First-principles data

PBEsol run on IrCoAl2 in P4/mmm, +2.4% uniaxial strain along [001] finished: average strain perpendicular to the loading direction = -0.699 %
PBE run on rhombohedral MnSnSe3 in #146, +1% axial strain in the [0001] direction finished: average strain perpendicular to the loading direction = -0.180 %
PBE run on hexagonal Ta5P6 in #193, +2% axial strain in the [11-20] direction finished: average strain perpendicular to the loading direction = -0.494 %
PBE run on trigonal Ag5Pb2O6 in #162, -2.4% axial strain in the [0001] direction finished: average strain perpendicular to the loading direction = 0.974 %
PBE+D3(BJ) run on NbWMo2S8 in P3m1, -0.75% uniaxial strain along [1-100] finished: average strain perpendicular to the loading direction = 0.140 %
PBE run on rhombohedral LaScBiAlO6 in #146, -1.2% axial strain in the [1-100] direction finished: average strain perpendicular to the loading direction = 0.372 %
PBEsol run on rhombohedral CaMgGe2Si2 in #160, -1.5% axial strain in the [1-100] direction finished: average strain perpendicular to the loading direction = 0.430 %
PBE run on trigonal CoNiCu in #156, -1.6% axial strain in the [11-20] direction finished: average strain perpendicular to the loading direction = 0.476 %
r2SCAN run on tetragonal AgSbSe2 in #123, +0.75% axial strain in the [110] direction finished: average strain perpendicular to the loading direction = -0.162 %
PBEsol run on monoclinic Cu2Sc2S3Se in #5, -3% axial strain in the [100] direction (remark: doubtful) finished: average strain perpendicular to the loading direction = 1.401 %
PBE run on CoPd in P3m1, -1.2% uniaxial strain along [0001] finished: average strain perpendicular to the loading direction = 0.344 %
PBE run on PbSi7C8 in P3m1, -3% uniaxial strain along [0001] finished: average strain perpendicular to the loading direction = 0.372 %
PBEsol run on Zr2MoN3 in P-3m1, -2.4% uniaxial strain along [0001] finished: average strain perpendicular to the loading direction = 0.922 %
PBE run on trigonal MgCdZn2O4 in #156, +1% axial strain in the [11-20] direction finished: average strain perpendicular to the loading direction = -0.346 %
PBEsol run on rhombohedral TiHfCN in #166, -2% axial strain in the [11-20] direction finished: average strain perpendicular to the loading direction = 0.445 %
PBE run on alpha-Si3N4, +1.2% axial strain in the [0001] direction finished: average strain perpendicular to the loading direction = -0.266 %
PBEsol run on rhombohedral TaCuAl10 in #148, -1% axial strain in the [0001] direction finished: average strain perpendicular to the loading direction = 0.353 %
PBE+D3(BJ) run on Au2WS4 in P-42m, -1.5% uniaxial strain along [110] finished: average strain perpendicular to the loading direction = 0.555 %
PBEsol run on trigonal HfTi2N3 in #164, -1.5% axial strain in the [0001] direction finished: average strain perpendicular to the loading direction = 0.444 %
PBE+D3(BJ) run on NbWS2Te2 in P3m1, -1.5% uniaxial strain along [11-20] finished: average strain perpendicular to the loading direction = 0.274 %
PBE run on monoclinic TaSbO5 in #6, +3.6% axial strain in the [010] direction finished: average strain perpendicular to the loading direction = -0.137 %
rev-vdW-DF2 run on trigonal ScGe2SbTe5 in #156, -1% axial strain in the [1-100] direction finished: average strain perpendicular to the loading direction = 0.287 %
r2SCAN run on trigonal HfZr2N3 in #164, -0.5% axial strain in the [11-20] direction finished: average strain perpendicular to the loading direction = 0.104 %
r2SCAN run on hexagonal MgFBr in #194, -1.2% axial strain in the [1-100] direction finished: average strain perpendicular to the loading direction = 0.577 %